We ran vdW-DF-cx on HfZr4N5 in Immm and found that its electronic DOS in a window of about ±0.2 eV centered on the Fermi energy is 0.313 states/eV per atom.

We ran PBE+D3(BJ) on a two-dimensional (2D) nanosheet of In6Te3Se2S and found that its reciprocal of the direction-averaged inverse hole effective mass is 0.586 m_0.

We ran DFT (r2SCAN) on GeSi2O6 in C222 and found that its cell parameter a is 5.118 Å, its lattice constant b is 9.016 Å, its unit-cell edge length c is 5.650 Å, its volumetric mass density is 2.864 g cm⁻³ and its mean NN distance is 1.622 Å.

We ran DFT (r2SCAN) on aluminum niobate (AlNbO4) in Pnc2 (-2.25% biaxial strain in the (100) plane) and found that its elastic strain energy is 14.02 meV per atom and its average of the two in-plane principal stresses (tension taken as positive) is -10.25 GPa.

We ran LDA+U on hafnium titanate (HfTiO4) in I-4m2 and found that its atomic volume is 12.4 A^3/atom.

We ran DFT (PBE) on α-silicon nitride (-0.75% biaxial strain in the (0001) plane) and found that its elastic strain energy is 1.862 meV per atom and its average of the two in-plane principal stresses (tension taken as positive) is -3.584 GPa.

We ran DFT (PBE) on ScGeSbTe4 in Cmme and found that its atomic volume is 30.7 A^3/atom.

We ran DFT (PBE) on a two-dimensional (2D) nanosheet of molybdenum disulphide (MoS2) (+1% biaxial strain in its plane) and found that its conduction band minimum below the vacuum level is 4.41 eV.

When h-BN in P63/mmc (+3% biaxial strain in the (0001) plane, other dimensions held) is calculated with SCAN, the theoretical band gap Eg is 3.72 eV. When unstrained BN (hexagonal, P63/mmc) is measured, the band gap is 6.4 eV (approximate).

When a two-dimensional (2D) nanosheet of SnGeSe2 (+1.2% biaxial strain in its plane) is calculated with LAK (remark: doubtful), the conduction band minimum below the vacuum level is 3.39 eV.

We ran hybrid DFT (HSE06) on In2ScAlN4 in Pm (on the lattice of In2GaAlN4) and found that its theoretical minimum direct band gap is 2.218 eV.

When Li2BiNbO6 in R3 (-2% biaxial strain in the (10-10) plane) is calculated with DFT (PBE), the unit-cell edge length c is 13.89 Å, the volumetric mass density is 6.159 g cm⁻³, the mean NN distance is 1.965 Å, the shortest center-to-vertex distance in the Li coordination polyhedron is 1.948 Å, the longest center-to-vertex distance in the Li coordination polyhedron is 2.268 Å and the strain perpendicular to the (10-10) plane is 1.342 %.

When Zr3Si3N8 in Pm is calculated with DFT (PBE), the heat of formation is -1.10 eV/atom.

We ran DFT (PBE) on YScAl4N6 in Cm (+1.5% biaxial strain in the (001) plane) and found that its atomic volume is 10.3 A^3/atom.

When Ba2SrTi3O9 in P4/mmm (+1% uniaxial strain along [001]) is calculated with rigid-ion Morse (force field), the atomic volume is 12.6 A^3/atom.

When cinnabar-type mercury selenide in P3221 (+2.25% biaxial strain in the (0001) plane, other dimensions held) is calculated with HSEsol, the theoretical band gap Eg is 1.31 eV. In the lab, unstrained HgSe (F-43m) shows a band gap of 0.0 eV (zero-gap material).

We ran MACE-MPA-0 (machine-learned potential) on Zn2SeTe in P3m1 (remark: without LO-TO splitting) and found that its maximum zone-center phonon frequency (no LO-TO splitting) is 190 cm^-1.

We ran DFT (PBE) on CdMg4Se5 in I-4m2 and found that its heat of formation is -1.13 eV/atom.

We ran SevenNet-0 (machine-learned potential) on Cd2ZnS2Se in P3m1 (+1.5% biaxial strain in the (0001) plane) and found that its atomic volume is 25.7 A^3/atom.

When a two-dimensional (2D) nanosheet of MoW3S2Se6 (-3% biaxial strain in its plane) is calculated with HSE06@PBE (remark: doubtful), the conduction band minimum below the vacuum level is 3.16 eV.

When InAlPAs in P3m1 (+1.5% uniaxial strain along [11-20]) is calculated with DFT (PBE), the atomic volume is 25.1 A^3/atom.

When fluorite-type Al2Cu is calculated with SevenNet-0 (machine-learned potential), the heat of formation is -0.20 eV/atom. In experiments on Al2Cu (I4/mcm), the formation enthalpy is -9.75 kcal/mol (298 K).

We ran DFT (PBEsol) on Ag2LaNdO4 in I-4m2 and found that its heat of formation is -2.15 eV/atom.

When Sr3Hf3Al16 in C2/m (-3% biaxial strain in the (001) plane) is calculated with AM05, the electronic DOS in a window of about ±0.4 eV centered on the Fermi energy is 0.369 states/eV per atom.